Within r2SCAN+rVV10//rev-vdW-DF2, the loss of one H atom from adsorbed CH3CH2CHCH2 to the Rh(100) surface, leaving CH3CHCHCH2* and H* (remark: not checked against measurements) is found to have a reaction energy relative to isolated adsorbed species, without coadsorbate interactions of -0.61 eV.
Within RPBE//rev-vdW-DF2, Si2H6_ads → 2 SiH3_ads on HfSi(210) (Si termination, b < c < a) (remark: not checked against measurements; an adsorbate has partly split) is found to have a reaction energy relative to isolated adsorbed species, without coadsorbate interactions of 0.02 eV.